Computed values

Within MACE-MPA-0 (machine-learned potential), a (010)-oriented surface of BaCu$_{2}$Si (space group Pmmn, no. 59) (13.1 Å thick film) is found to have a surface formation energy of 0.83 J/m2.
A neutral platinum vacancy defect (site 2 of 5) in VCoPt$_{14}$ (space group P4/mmm, no. 123) (supercell of 32 atoms) was studied in r²SCAN, where its mean outward relaxation of the nearest neighbours around the defect equals -0.048 Å and its maximum atomic displacement in the host lattice equals 0.069 Å.
Within LDA, Cu$_{3}$AsS$_{4}$ (space group P-43m, no. 215) is found to have a density of electronic states g(E) within roughly 0.4 eV on either side of the Fermi level of 0.397 states/eV per atom.
VSnSe$_{4}$ (space group P-1, no. 2) was studied in HISS, where its calculated VBM–CBM gap equals 0.00 eV.
Within PBEsol, Hf2ZrTaSi2 (space group Fmm2) is found to have a density of electronic states g(E) within roughly 0.2 eV on either side of the Fermi level of 0.412 states/eV per atom, a Hill-averaged shear modulus G$_{H}$ of 113.1 GPa, a modulus of elasticity (Hill average) of 275.4 GPa, a Hill-averaged Poisson ratio of 0.218, a polycrystalline longitudinal elastic wave velocity v$_{l}$ of 5.398 km/s and a polycrystalline transverse sound velocity of 3.242 km/s.
A neutral Ge vacancy (site 7 of 7) in Sn7Ge7Si2 (space group P3m1) (48-atom cell, from the pure elements) was studied in r²SCAN+D3(BJ)-ATM (remark: doubtful), where its energy of formation equals 1.65 eV.
Within HSE06, V$_{3}$Ni$_{5}$ (space group Pbam, no. 55) is found to have a density of electronic states g(E) within roughly 0.4 eV on either side of the Fermi level of 0.591 states/eV per atom.
A (100)-oriented surface of CaRuRhC$_{2}$ (space group I-4m2, no. 119) (3.7 Å thick film) was studied in HSE06 (remark: doubtful), where its work function Φ equals 4.75 eV.
Within AM05, Cu12InGaSn2 (space group P-6m2) (remark: doubtful: it includes the strain energy of another functional's geometry) is found to have an enthalpy of mixing ΔH$_{mix}$ from the P-6m2 end members Cu$_{6}$InSn and Cu$_{6}$GaSn of 3.215 meV atom⁻¹.
Pd2Bi2TeSe (space group P21) was studied in r²SCAN, where its density of electronic states g(E) within roughly 0.4 eV on either side of the Fermi level equals 0.402 states/eV per atom and its enthalpy of mixing ΔH$_{mix}$ from the P213 end members PdBiSe and PdBiTe equals 10.55 meV atom⁻¹.
A copper dopant on a palladium site in Co$_{3}$Pt$_{2}$Pd$_{2}$Ni (space group P-4m2, no. 115) (sublattice concentration 1/8) was studied in r²SCAN+rVV10, where its density of electronic states g(E) within roughly 0.4 eV on either side of the Fermi level equals 0.864 states/eV per atom, its spin polarization near E$_{F}$ equals -65.72 %, its total spin magnetic moment of the cell equals 34.03 μ_B and its largest atomic spin magnetic moment equals 2.211 μ_B.
Within vdW-DF, a neutral gold vacancy defect (next to 8 Au and 4 Cu) in Au$_{5}$Ag$_{2}$Cu (space group C2/m, no. 12) (supercell of 32 atoms) is found to have a density of electronic states g(E) within roughly 0.4 eV on either side of the Fermi level of 0.272 states/eV per atom.
Within r²SCAN, a (110)-oriented surface of Zr$_{2}$MoRh (space group Fm-3m, no. 225) (4.6 Å thick film) is found to have a work function Φ of 4.07 eV.
A gallium dopant on a silicon site (site 2 of 2) in CaZrMn$_{4}$Si$_{4}$ (space group P4/mmm, no. 123) (sublattice concentration 1/16) was studied in PBEsol+DMFT, where its long-time d-shell moment in the paramagnet (maximum over sites) equals 2.071 μ_B and its largest instantaneous d-shell magnetic moment equals 2.669 μ_B.
Within r²SCAN+rVV10, a phosphorus dopant on a sulfur site in Sc$_{3}$Te$_{2}$S$_{2}$ (space group P-1, no. 2) (sublattice concentration 1/10) is found to have a density of electronic states g(E) within roughly 0.4 eV on either side of the Fermi level of 0.282 states/eV per atom.
A neutral Zr-on-Sb antisite in Zr6GeSb2 (space group P31m) (27-atom cell, from the pure elements) was studied in PBEsol, where its energy of formation equals 3.68 eV.
Within HSE06, Sb substituting for Si in YRh4Si2 (space group P42/mnm) (1 in 8) is found to have a substitution energy of 1.20 eV.
Within PBEsol, the (100) surface of In4GeS3 (space group I4/mmm) (11.2 Å film) is found to have a work function Φ of 4.23 eV.
ZrMo$_{2}$SiC$_{4}$ (space group P3m1, no. 156) was studied in OFR2, where its density of electronic states g(E) within roughly 0.2 eV on either side of the Fermi level equals 0.339 states/eV per atom.
Within HSE06, Li$_{3}$BrI$_{2}$ (space group Imm2, no. 44) is found to have a unit cell dimension a of 4.406 Å, a unit cell dimension b of 13.23 Å and a unit-cell parameter c of 6.196 Å.
A neutral gallium vacancy defect in gallium phosphide (space group R-3m, no. 166) (28-atom supercell, P-rich conditions) was studied in r²SCAN, where its energy of formation equals 2.52 eV.
Within r²SCAN, the (010) surface of ZnSnO3 (space group Pnc2) (3.9 Å film) is found to have a conduction band minimum below the vacuum level of 5.20 eV.
A sheet of W3Mo2S5Se5 (space group Cm) (1 layer) was studied in HSE06+D3(BJ), where its calculated minimum direct band gap equals 2.066 eV and its direction-averaged hole mass m$_{h}$ (harmonic mean) equals 0.430 m_e.
Within SOGGA, Zr$_{2}$SeS (space group Imma, no. 74) is found to have a formation energy of -1.45 eV per atom.